{"compound": "Im-3m Na(110) on Pm-3m AuZn(110)", "method": "r²SCAN+rVV10", "ideal work of separation [J/m²]": 1.30, "shortest interatomic distance across the interface [angstrom]": 2.82, "contact potential difference Φ(Na) − Φ(AuZn) [eV]": -1.97}
{"compound": "CaHg3", "space_group": "P63/mmc", "method": "r2SCAN", "modulus of rigidity [GPa]": 9, "elastic modulus (E) [GPa]": 26}
{"compound": "rhombohedral TlBiTe2(10-14)/cubic AlP(110) heterointerface", "method": "r²SCAN+rVV10 with HSE06 band edges", "E_v(TlBiTe2) - E_v(AlP) [eV]": 0.803, "E_c(TlBiTe2) - E_c(AlP) [eV]": -1.27}
{"compound": "Os(0001)/TiO2-terminated SrTiO3(001) interface", "method": "r²SCAN+rVV10 with HSE06 band edges", "n-type Schottky barrier [eV]": 0.421}